Calculated properties

| Formula | Space group | System | Functional | Remark | Result |
|---|---|---|---|---|---|
| BaYBS4 | C2/m | - | DFT-HSE06 | - | density 3.754 g cm⁻³; average distance from each atom to its closest neighbor 2.246 Å; lattice parameter a 14.38 Å; b-axis length 6.112 Å; lattice constant c 7.476 Å; angle between the a and c axes of the conventional cell 100.4 deg |
| WAlCu | I4mm | - | vdW-DF-cx | - | mean atomic volume 14.0 Å^3/atom |
| LaZr | Pm-3m | on the lattice of LaIn | AM05 | - | density of electronic states g(E) within roughly 0.2 eV on either side of the Fermi level 1.645 states/eV per atom; mean magnitude of the group velocity on the Fermi surface 2.800 10⁵ m/s |
| HfZrPt2Pd4 | P4/mmm | +0.8% biaxial strain in the (110) plane | DFT-PBEsol | doubtful: the average over energy may be far from the value at the Fermi level itself, and can even change the other way | density of electronic states g(E) within roughly 0.2 eV on either side of the Fermi level 0.255 states/eV per atom |
| monoclinic ordered GeTe0.5S1.5 | C2, No. 5 | +1% uniaxial strain along [010], other dimensions held | revTPSS | - | average electron effective mass 0.47 m_e |
| tetragonal TiNi2Au | P4/mmm, No. 123 | - | DFT-r2SCAN | - | elastic modulus C13 173.4 GPa; elastic modulus C33 242.6 GPa; elastic modulus C44 106.4 GPa; ν (Hill average) 0.352; polycrystalline longitudinal elastic wave velocity v_l 4.985 km s⁻¹; polycrystalline shear wave velocity 2.381 km s⁻¹ |
| tetragonal LaRuOsSi2 | I-4m2, No. 119 | - | DFT-r2SCAN | - | incompressibility 132 GPa |
| orthorhombic Ag3AsS4 | Pmn21, No. 31 | +2% biaxial strain in the (100) plane | DFT-HSE06 | - | calculated E_g (direct) 1.628 eV; harmonic average of the effective mass of holes over crystal directions 0.891 m_e; E_strain 4.246 meV per atom; mean biaxial stress (tension positive) 1.506 GPa |
| monoclinic TiMo3As8 | Pm, No. 6 | - | DFT-r2SCAN | - | mean atomic volume 16.9 Å^3/atom |
| orthorhombic Al2B2NAs3 | Amm2, No. 38 | on the lattice of Ga2B2NAs3 | optB88-vdW | - | density of electronic states g(E) within roughly 0.2 eV on either side of the Fermi level 0.140 states/eV per atom |
| rhombohedral Sc4PdAg2Ga | R-3m, No. 166 | - | DFT-HSE06 | - | calculated band-gap energy 0.00 eV |
| Hf2B3C | Imm2 | -1% uniaxial strain along [010] | DFT-PBEsol | - | mean atomic volume 9.4 Å^3/atom |
| Sr2CuF6 | Cmce | +0.5% uniaxial strain along [100] | DFT-PBEsol | - | maximum atom-resolved spin moment 0.700 μB; E_strain 0.066 meV per atom; tension-positive uniaxial stress 0.475 GPa |
| C23H12F3NO6S4 | P-1 | - | HSE06+D3(BJ) | doubtful: it includes the strain energy of another functional's geometry | formation energy -0.32 eV per atom |
| tetragonal Au5Zn3 | P4/mmm, No. 123 | at 5 GPa | HISS | - | calculated band-gap energy 0.00 eV |
| Bi4SSeTe4 | R3m | -1% uniaxial strain along [11-20] | DFT-HSE06 | - | calculated E_g (direct) 0.506 eV |
| monoclinic Pb2SnZnS4 | Pm, No. 6 | at 8 GPa | DFT-r2SCAN | - | average electron effective mass 0.39 m_e |
| gamma-CsPbI3 | - | -0.75% biaxial strain in the (001) plane | DFT-HSE06 | - | calculated band-gap energy 3.27 eV |
| monoclinic WReS2Te2 | Cm, No. 8 | - | r2SCAN+D3(BJ) | - | mean atomic volume 21.6 Å^3/atom |
| Cd4ZnHgSe5Te | Cm | +3% uniaxial strain along [001], other dimensions held | Stillinger-Weber (force field) | - | E_strain 6.820 meV per atom; tension-positive uniaxial stress 2.579 GPa |
| Au9In4 | P-43m | - | AM05 | - | density of electronic states g(E) within roughly 0.4 eV on either side of the Fermi level 0.222 states/eV per atom |
| orthorhombic BTe | Fmm2, No. 42 | +3.38% shear strain between [010] and [100] | DFT-HSE06 | - | calculated band-gap energy 1.98 eV |
| chalcopyrite ZnSnAs2 | I-42d | +1.5% biaxial strain in the (001) plane, other dimensions held | N12 | - | E_strain 4.090 meV per atom; mean biaxial stress (tension positive) 1.849 GPa |
| rhombohedral Y2SSe2 | R3m, No. 160 | - | DFT (LDA) | - | mean atomic volume 25.6 Å^3/atom |
| RbScI4O12 | C2 | - | DFT-PBEsol | - | formation energy -1.08 eV per atom |
| rhombohedral Be2BO3H | R-3c, No. 167 | -1.5% biaxial strain in the (0001) plane | HSEsol | - | calculated E_g (direct) 7.642 eV |
| CaH2 | Fm-3m | +0.5% biaxial strain in the (001) plane | DFT-HSE06 | - | calculated band-gap energy 1.11 eV |
| tetragonal ScRuZn5 | P4/mmm, No. 123 | on the lattice of ScRuAl5 | WC | - | density of electronic states g(E) within roughly 0.2 eV on either side of the Fermi level 0.681 states/eV per atom |
| C2H8NO2P | P21/c | - | rVV10 | - | average electron effective mass 0.83 m_e |
| orthorhombic PtCuPO2 | Cmc21, No. 36 | - | MACE-MPA-0 (machine-learned potential) | - | lowest q = 0 optical phonon frequency ν_opt (minus sign if imaginary) 59.78 1/cm |
| hexagonal Ti3Pd2PtIn3 | P-62m, No. 189 | +2.4% uniaxial strain along [0001] | HISS | - | calculated band-gap energy 0.00 eV |
| rhombohedral B7N5P2 | R3m, No. 160 | - | DFT-r2SCAN | - | mean atomic volume 7.4 Å^3/atom |